Calculated properties

Q: What does DFT-r2SCAN give for Nb4Rh4As3P [Pm]?
A: The theoretical energy gap is 0.00 eV.

Q: What does DFT-PBEsol give for a neutral Ga vacancy in TiCoPtGa [R3m] (32-atom cell)?
A: The average outward displacement of the defect's nearest neighbors is -0.064 Å and the displacement d_max of the most displaced host atom is 0.083 Å.

Task: estimate the DFT-PBEsol result for a (100) surface slab of ZrMo4 (approximately 7 Å thick, {210} in cubic notation).
Answer: unit-cell parameter a 3.172 Å, unit-cell parameter b 7.163 Å, mean nearest-neighbor separation 2.615 Å and z_max − z_min of the atomic positions 5.707 Å

Q: What does DFT-HSE06 give for Fr4RbBr5(100) [Immm] (10.2 Å thin film)?
A: The surface energy σ is 0.16 J m-2.